formula	space group	case	method	average effective mass of holes with the HSE06 hybrid functional [m_0]
Cd2Ge2As3P	C2	-	HSE06 with spin-orbit coupling where it matters, averaged at 300 K, over all directions	0.23
MgRbP	#129	carriers: holes	HSE06 with spin-orbit coupling where it matters, averaged at 300 K, over all directions	1.05
SnCdAg2Te2Se2	#5	-	HSE06 with spin-orbit coupling where it matters, averaged at 300 K, over all directions	0.63
AlN	-	-	HSE06 with spin-orbit coupling where it matters, averaged at 300 K, over all directions	0.95
MgAg2SiTe4	#121	-	HSE06 with spin-orbit coupling where it matters, averaged at 300 K, over all directions	0.49
Cu2BeSnS4	I-42m	-	HSE06 with spin-orbit coupling where it matters, averaged at 300 K, over all directions	0.73
In3AgAs2Te2	#115	-	HSE06 with spin-orbit coupling where it matters, averaged at 300 K, over all directions	0.39
ZnCdCu4Si2S8	#111	-	HSE06 with spin-orbit coupling where it matters, averaged at 300 K, over all directions	1.03
SnCdP2 chalcopyrite	-	-	HSE06 with spin-orbit coupling where it matters, averaged at 300 K, over all directions	0.43
BeCu2SiTe4	#82	carriers: holes	HSE06 with spin-orbit coupling where it matters, averaged at 300 K, over all directions	0.39
CdAg2GeTe2S2	#5	-	HSE06 with spin-orbit coupling where it matters, averaged at 300 K, over all directions	0.58
sulvanite-type TaCu3Se4	-	-	HSE06 with spin-orbit coupling where it matters, averaged at 300 K, over all directions	0.73